Calculated properties

Task: estimate the PBE+D3 result for the orthorhombic In3AsSb2 (010) surface in No. 44 (13.8 Å film).
Answer: surface energy 0.50 J/m²

Task: estimate the DFT-PBEsol result for the beta-Ga2Se3 (010) surface in No. 9 (11.7 Å film).
Answer: surface energy 0.40 J/m²

Task: estimate the DFT-r2SCAN result for the α-Cr (001) surface (7.0 Å film) (remark: doubtful: it includes the strain energy of another functional's geometry).
Answer: surface energy 1.87 J/m²
In experiments on Cr (Im-3m), the mean surface energy is 2.3 J/m² (solid-vapor, at the melting point).

Q: What does DFT-PBEsol give for the (001) surface of MnCoSi in Pnma (6.8 Å film)?
A: The surface energy is 2.68 J/m².

Task: estimate the DFT (LDA) result for the (111) surface of cubic Ag2O in Pn-3m (10.9 Å film) (remark: doubtful: it includes the strain energy of another functional's geometry).
Answer: surface energy 0.74 J/m²

Task: estimate the MACE-MPA-0 (machine-learned potential) result for the rhombohedral Pb2SnCd2S5 (11-20) surface in No. 160 (4.0 Å film).
Answer: surface energy 0.11 J/m²

Q: What does PET-OMat-S (machine-learned potential) give for the hexagonal Gd2O3 (0001) surface in No. 164 (17.5 Å film)?
A: The surface energy is 0.70 J/m².

Q: What does PET-OMAD-S (machine-learned potential) give for the (10-10) surface of wurtzite GaSb in P63mc (3.7 Å film)?
A: The surface energy is 0.42 J/m².

Task: estimate the optB88-vdW result for the rock salt ZrC (001) surface in No. 225 (18.8 Å film) (remark: doubtful: it includes the strain energy of another functional's geometry).
Answer: surface energy 1.87 J/m²
When ZrC (Fm-3m) is measured, the mean surface energy is 0.9 J/m².

Task: estimate the PET-OMAD-S (machine-learned potential) result for the orthorhombic WRuO4 (010) surface in No. 65 (13.7 Å film).
Answer: surface energy 1.22 J/m²

Task: estimate the PET-OMAD-S (machine-learned potential) result for the (11-20) surface of Al4P3Sb in R3m (9.9 Å film).
Answer: surface energy 0.78 J/m²

Task: estimate the DFT-r2SCAN result for the orthorhombic NiSi (001) surface in No. 62 (8.4 Å film) (remark: doubtful: it includes the strain energy of another functional's geometry).
Answer: surface energy 2.07 J/m²